First-principles data

YAgSi [P-62m], start: PBEsol
functional: G0W0@PBEsol
PBEsol+G0W0 quasiparticle lifetime of electrons 2 eV above the Fermi level: 8.4 fs
electron inelastic mean free path at 2 eV (G0W0 on top of PBEsol): 2.6 nm
τh at 2 eV (G₀W₀, PBEsol starting point): 6.0 fs
hole IMFP at 2 eV from PBEsol-based G0W0: 2.3 nm
electron inelastic mean free path at 5 eV (G0W0 on top of PBEsol): 0.6 nm

Fe2Ir [Cmcm]
functional: G0W0@PBEsol
PBEsol+G0W0 quasiparticle lifetime of electrons 2 eV above the Fermi level: 2.5 fs
electron inelastic mean free path at 2 eV (G0W0 on top of PBEsol): 1.1 nm
electron inelastic mean free path at 5 eV (G0W0 on top of PBEsol): 1.2 nm
τh at 2 eV (G₀W₀, PBEsol starting point): 3.7 fs
hole IMFP at 2 eV from PBEsol-based G0W0: 0.7 nm
majority/minority spin ratio of the hot-electron mean free path at 2 eV from one-shot GW on top of PBEsol: 10.9

Hf2InC MAX phase [P63/mmc], start: PBEsol
functional: G0W0@PBEsol
PBEsol+G0W0 quasiparticle lifetime of electrons 2 eV above the Fermi level: 10.5 fs
electron inelastic mean free path at 2 eV (G0W0 on top of PBEsol): 6.0 nm
τh at 2 eV (G₀W₀, PBEsol starting point): 6.8 fs
hole IMFP at 2 eV from PBEsol-based G0W0: 2.7 nm
electron inelastic mean free path at 5 eV (G0W0 on top of PBEsol): 0.9 nm

Fe4Zn5 [I4/mmm]
functional: G0W0@PBEsol
PBEsol+G0W0 quasiparticle lifetime of electrons 2 eV above the Fermi level: 2.8 fs
electron inelastic mean free path at 2 eV (G0W0 on top of PBEsol): 1.5 nm
electron inelastic mean free path at 5 eV (G0W0 on top of PBEsol): 1.6 nm
τh at 2 eV (G₀W₀, PBEsol starting point): 3.4 fs
hole IMFP at 2 eV from PBEsol-based G0W0: 0.5 nm
majority/minority spin ratio of the hot-electron mean free path at 2 eV from one-shot GW on top of PBEsol: 12.2

Ti3Co4Zn [R-3m], start: PBEsol
functional: G0W0@PBEsol
PBEsol+G0W0 quasiparticle lifetime of electrons 2 eV above the Fermi level: 5.0 fs
electron inelastic mean free path at 2 eV (G0W0 on top of PBEsol): 0.9 nm
τh at 2 eV (G₀W₀, PBEsol starting point): 4.3 fs
hole IMFP at 2 eV from PBEsol-based G0W0: 0.53 nm
electron inelastic mean free path at 5 eV (G0W0 on top of PBEsol): 0.9 nm

Zr3NbC4 [R-3m], start: PBEsol
functional: G0W0@PBEsol
PBEsol+G0W0 quasiparticle lifetime of electrons 2 eV above the Fermi level: 9.7 fs
electron inelastic mean free path at 2 eV (G0W0 on top of PBEsol): 4.7 nm
τh at 2 eV (G₀W₀, PBEsol starting point): 13.5 fs
hole IMFP at 2 eV from PBEsol-based G0W0: 5.3 nm
electron inelastic mean free path at 5 eV (G0W0 on top of PBEsol): 1.1 nm

Co8Ge [I4/mmm], start: PBEsol
functional: G0W0@PBEsol
PBEsol+G0W0 quasiparticle lifetime of electrons 2 eV above the Fermi level: 2.72 fs
electron inelastic mean free path at 2 eV (G0W0 on top of PBEsol): 1.8 nm
τh at 2 eV (G₀W₀, PBEsol starting point): 2.1 fs
hole IMFP at 2 eV from PBEsol-based G0W0: 0.3 nm
electron inelastic mean free path at 5 eV (G0W0 on top of PBEsol): 1.0 nm
majority/minority spin ratio of the hot-electron mean free path at 2 eV from one-shot GW on top of PBEsol: 8.1

Fe2Pt [I41/amd]
functional: G0W0@PBEsol
PBEsol+G0W0 quasiparticle lifetime of electrons 2 eV above the Fermi level: 1.9 fs
electron inelastic mean free path at 2 eV (G0W0 on top of PBEsol): 0.6 nm
electron inelastic mean free path at 5 eV (G0W0 on top of PBEsol): 1.1 nm
τh at 2 eV (G₀W₀, PBEsol starting point): 2.6 fs
hole IMFP at 2 eV from PBEsol-based G0W0: 0.6 nm
majority/minority spin ratio of the hot-electron mean free path at 2 eV from one-shot GW on top of PBEsol: 30.1

Hf3SiC2 [P63/mmc], start: PBEsol
functional: G0W0@PBEsol
PBEsol+G0W0 quasiparticle lifetime of electrons 2 eV above the Fermi level: 10.6 fs
electron inelastic mean free path at 2 eV (G0W0 on top of PBEsol): 5.0 nm
τh at 2 eV (G₀W₀, PBEsol starting point): 15.9 fs
hole IMFP at 2 eV from PBEsol-based G0W0: 5.2 nm
electron inelastic mean free path at 5 eV (G0W0 on top of PBEsol): 1.1 nm

MnNi6As [P4/mmm]
functional: G0W0@PBEsol
PBEsol+G0W0 quasiparticle lifetime of electrons 2 eV above the Fermi level: 4.1 fs
electron inelastic mean free path at 2 eV (G0W0 on top of PBEsol): 1.8 nm
electron inelastic mean free path at 5 eV (G0W0 on top of PBEsol): 1.0 nm
τh at 2 eV (G₀W₀, PBEsol starting point): 1.9 fs
hole IMFP at 2 eV from PBEsol-based G0W0: 0.2 nm
majority/minority spin ratio of the hot-electron mean free path at 2 eV from one-shot GW on top of PBEsol: 5.0

Nb3Mo2 [P-3m1], start: PBEsol
functional: G0W0@PBEsol
PBEsol+G0W0 quasiparticle lifetime of electrons 2 eV above the Fermi level: 4.8 fs
electron inelastic mean free path at 2 eV (G0W0 on top of PBEsol): 2.3 nm
τh at 2 eV (G₀W₀, PBEsol starting point): 3.7 fs
hole IMFP at 2 eV from PBEsol-based G0W0: 1.3 nm
electron inelastic mean free path at 5 eV (G0W0 on top of PBEsol): 0.7 nm

Ir4Si5 [P21/m], start: PBEsol
functional: G0W0@PBEsol
PBEsol+G0W0 quasiparticle lifetime of electrons 2 eV above the Fermi level: 15.5 fs
electron inelastic mean free path at 2 eV (G0W0 on top of PBEsol): 4.8 nm
τh at 2 eV (G₀W₀, PBEsol starting point): 9.4 fs
hole IMFP at 2 eV from PBEsol-based G0W0: 1.7 nm
electron inelastic mean free path at 5 eV (G0W0 on top of PBEsol): 1.5 nm

Li3ScAs2 [P-3m1], start: PBEsol
functional: G0W0@PBEsol
PBEsol+G0W0 quasiparticle lifetime of electrons 2 eV above the Fermi level: 10.2 fs
electron inelastic mean free path at 2 eV (G0W0 on top of PBEsol): 2.06 nm
τh at 2 eV (G₀W₀, PBEsol starting point): 13.9 fs
hole IMFP at 2 eV from PBEsol-based G0W0: 5.9 nm
electron inelastic mean free path at 5 eV (G0W0 on top of PBEsol): 1.2 nm

Mn3CoSi [P213]
functional: G0W0@PBEsol
PBEsol+G0W0 quasiparticle lifetime of electrons 2 eV above the Fermi level: 2.1 fs
electron inelastic mean free path at 2 eV (G0W0 on top of PBEsol): 0.3 nm
electron inelastic mean free path at 5 eV (G0W0 on top of PBEsol): 0.4 nm
τh at 2 eV (G₀W₀, PBEsol starting point): 2.9 fs
hole IMFP at 2 eV from PBEsol-based G0W0: 0.2 nm
majority/minority spin ratio of the hot-electron mean free path at 2 eV from one-shot GW on top of PBEsol: 3.0

V3C [Cmcm], start: PBEsol
functional: G0W0@PBEsol
PBEsol+G0W0 quasiparticle lifetime of electrons 2 eV above the Fermi level: 6.8 fs
electron inelastic mean free path at 2 eV (G0W0 on top of PBEsol): 1.3 nm
τh at 2 eV (G₀W₀, PBEsol starting point): 4.3 fs
hole IMFP at 2 eV from PBEsol-based G0W0: 0.7 nm
electron inelastic mean free path at 5 eV (G0W0 on top of PBEsol): 0.3 nm

CoPt3 [Pm-3m]
functional: G0W0@PBEsol
PBEsol+G0W0 quasiparticle lifetime of electrons 2 eV above the Fermi level: 3.1 fs
electron inelastic mean free path at 2 eV (G0W0 on top of PBEsol): 2.7 nm
electron inelastic mean free path at 5 eV (G0W0 on top of PBEsol): 2.0 nm
τh at 2 eV (G₀W₀, PBEsol starting point): 2.2 fs
hole IMFP at 2 eV from PBEsol-based G0W0: 0.8 nm
majority/minority spin ratio of the hot-electron mean free path at 2 eV from one-shot GW on top of PBEsol: 3.6

FeCuSb [P4/nmm]
functional: G0W0@PBEsol
PBEsol+G0W0 quasiparticle lifetime of electrons 2 eV above the Fermi level: 3.5 fs
electron inelastic mean free path at 2 eV (G0W0 on top of PBEsol): 2.1 nm
electron inelastic mean free path at 5 eV (G0W0 on top of PBEsol): 1.6 nm
τh at 2 eV (G₀W₀, PBEsol starting point): 4.2 fs
hole IMFP at 2 eV from PBEsol-based G0W0: 1.0 nm
majority/minority spin ratio of the hot-electron mean free path at 2 eV from one-shot GW on top of PBEsol: 6.7